Q: What does PET-MAD corrected by r2SCAN, by classical dynamics give for NaCoTiO4 [Pmmn, No. 59] (element: Na, temperature: 600, vacancies: 2)?
A: The log₁₀ D*(Na) (value or upper bound, 600 K, 2% Na vacancies, MD with a DFT-corrected MLIP) is -5.03 cm²/s, the log₁₀ σ_Na (ionic, 600 K, 2% of Na sites vacant, value or upper limit) is -0.02 log₁₀ of S/cm and the activation energy for Na diffusion with 2% Na vacancies from MD with a DFT-corrected potential is 0.18 eV.